## Ti4NbCo (C2/m)
DFT-r2SCAN results
resistivity–mean free path product along the worst axis: 19.0 ×10⁻¹⁶ Ω m²
charge-current spin polarization P_j: -10 %

## Sn3AgPt4Sr2 (P-4m2)
DFT-r2SCAN results
Pt–Sn nearest-neighbor distance: 2.61 angstrom
Pt–Ag nearest-neighbor distance: 2.72 angstrom
Sr–Pt nearest-neighbor distance: 3.45 angstrom

## chromium dichloride (Pnnm)
DFT-HSE06 results
calculated E_gap: 3.53 eV

## Ga2In5 (P4/mbm)
DFT-r2SCAN results
400–700 nm absorption cross section per volume of a sphere in water in the small-particle limit: 3.0 μm²/μm³
700–1350 nm absorption cross section per volume of a sphere in water in the small-particle limit: 0.79 μm²/μm³

## Mn3Pt4Au (Pmmm)
DFT-r2SCAN results
D(E_F): 0.23 per eV per atom

## In2Pt9Ti (P4/mmm)
DFT-r2SCAN results
remark: metallic, and in good metals electrons carry most of the heat
Pugh's ductility index (B/G): 2.83
P-wave velocity V_P: 4.35 km/s
transverse sound velocity: 2.13 km/s
mean sound velocity v_m: 2.39 km/s
characteristic Debye temperature Θ: 284 K
minimum phonon thermal conductivity: 0.76 W m-1 K-1

## RhIrB2O6 (R-3)
r2SCAN + SOC results
E_g (r2SCAN+SOC): 1.58 eV

## InPd3Sr2 (P63/mmc)
DFT-r2SCAN results
modulus of the palladium nuclear quadrupole coupling e²Qq/h: 141 MHz
Pd NQR frequency ν_NQR (highest line): 42.0 MHz
EFG V_zz (In): -7.03 ×10²¹ V/m²
asymmetry parameter of the electric field gradient at In: 0.00
modulus of the indium nuclear quadrupole coupling e²Qq/h: 131 MHz
In NQR frequency ν_NQR (highest line): 21.9 MHz

## NiZn2SbO6 (P21/m)
r2SCAN+U results
Pugh's ductility index (B/G): 2.25
P-wave velocity V_P: 6.50 km/s
transverse sound velocity: 3.44 km/s
mean sound velocity v_m: 3.84 km/s
characteristic Debye temperature Θ: 528 K
minimum phonon thermal conductivity: 1.6 W m-1 K-1

## ZnCr2GeO6 (R3)
r2SCAN+U results
bulk modulus B_0: 218 GPa

## anhydrous potassium alum (C2/m)
DFT-r2SCAN results
S–O nearest-neighbor distance: 1.45 angstrom
Al–O nearest-neighbor distance: 1.85 angstrom
K–O nearest-neighbor distance: 2.82 angstrom

## Ga3AgMg4 (Pmma)
DFT-r2SCAN results
remark: elastically unstable
crystal density: 4.67 g/cc